A hafnium–vacancy defect pair (Hf_In–Vac_In) in cubic indium oxide (charge -1, spin 1/2, on the In site with 6 O at a mean 2.18 Å and the In site with 6 O at a mean 2.19 Å, about C1 symmetry, nucleus: In with 6 O at 2.06 to 2.30 Å, 2.3 Å from the atom with the most spin) was studied in hybrid DFT (HSE06) (remark: this charge is never the stable one), where its ¹¹⁵In nuclear quadrupole coupling constant equals 120 MHz, its nuclear quadrupole coupling asymmetry η equals 0.68, its net spin within the atom's Voronoi cell equals -0.006 electrons, its l = 0 projected spin population in the atom's PAW sphere equals -0.006 electrons, its p-orbital spin population in the atom's PAW sphere equals -0.005 electrons and its N_d↑ − N_d↓ in the atom's PAW sphere equals 0.002 electrons.
A substitutional indium dopant (In_C) in carbon [Fd-3m] (charge 0, spin 1/2, about C3v symmetry, nucleus: In with 12 C at 1.89 to 2.61 Å, part of the defect, 1.95 Å from the atom with the most spin) was studied in DD-PBE0 on HSE06 geometries, where its ¹¹⁵In nuclear quadrupole coupling constant equals 787 MHz and its net spin within the atom's Voronoi cell equals 0.077 electrons.
In on Ga's site next to interstitial F in wurtzite GaN [P63mc] (charge 0, spin 1/2, about C1 symmetry, nucleus: In with 4 N at 2.12 to 2.14 Å, part of the defect, 3.44 Å from the atom with the most spin) was studied in hybrid DFT (HSE06) (remark: this charge is never the stable one; the sign means little, as η is near 1), where its ¹¹⁵In nuclear quadrupole coupling constant equals 85.7 MHz and its nuclear quadrupole coupling asymmetry η equals 0.97.
A nitrogen–vacancy defect pair (N_O–Vac_In) in IGZO [P2/m] (Ga and Zn ordered in rows, charge -1, spin 1/2, on the In site with 6 O at a mean 2.19 Å and the O site with 1 Ga and 3 In at a mean 2.15 Å, about C1 symmetry, nucleus: In with 5 O at 2.10 to 2.27 Å and 1 N at 2.23 Å, 2.23 Å from the atom with the most spin) was studied in DD-PBE0 on HSE06 geometries (remark: this charge is never the stable one), where its ¹¹⁵In nuclear quadrupole coupling constant equals -90.6 MHz and its net spin within the atom's Voronoi cell equals -0.002 electrons.